DFT results

| Crystal | Case | Method | Remark | log10 of the relative uptake rate on Mo(110) versus Si3N4 at 150 °C | log10 of the relative uptake rate on Mo(110) versus Si3N4 at 250 °C | log10 of the relative uptake rate on Mo(110) versus Si3N4 at 350 °C |
|---|---|---|---|---|---|---|
| bare Mo(110) versus amorphous Si3N4 with surface densities of 4.3 nm⁻² NH2 and 4.3 nm⁻² NH | initial uptake of bis(cyclopentadienyl)dihydridomolybdenum after the inhibitor bis(dimethylamino)dimethylsilane (100 Pa; a layer with a one-molecule gap in each cell wherever it stays), p_precursor = 10 Pa | transition-state theory on optB88-vdW//r2SCAN+rVV10 (no better than guessing on published processes) | r2SCAN+rVV10 missed its lab check on sticking probabilities; first steps on ideal surfaces, not a film's selectivity; one patch of a glass that a learned potential made; the slab has a lower form; this approach missed its lab check on selectivity; uptake on Mo(110) may be too high | 18.5 | 16.1 | 14.3 |